Calculations on amorphous Al0.6P0.4O1.9 on GaN with r2SCAN meta-GGA (remark: a learned potential made the glass) yield a gate insulator density ρ<sub>ins</sub> of 2.284 g/cm^3 and an insulator ε<sub>∞</sub> of 2.168.

With r2SCAN meta-GGA, we obtain for SiGe with an a-Zr<sub>0.9</sub>Nb<sub>0.1</sub>O<sub>1.49</sub>N<sub>0.37</sub> overlayer (remark: a learned potential made the glass; this method failed its lab check) a gate insulator density ρ<sub>ins</sub> of 5.344 g/cm^3 and an insulator ε<sub>∞</sub> of 5.342.

Calculations on amorphous Sc0.6Si0.4O1.03N0.44 on Si with r2SCAN meta-GGA (remark: a learned potential made the glass; this method failed its lab check) yield a gate insulator density ρ<sub>ins</sub> of 3.230 g/cm^3 and an insulator ε<sub>∞</sub> of 3.908.

With r2SCAN meta-GGA, we obtain for amorphous AlBO3 on InAs (remark: a learned potential made the glass; this method failed its lab check) a gate insulator density ρ<sub>ins</sub> of 2.265 g/cm^3 and an insulator ε<sub>∞</sub> of 2.307.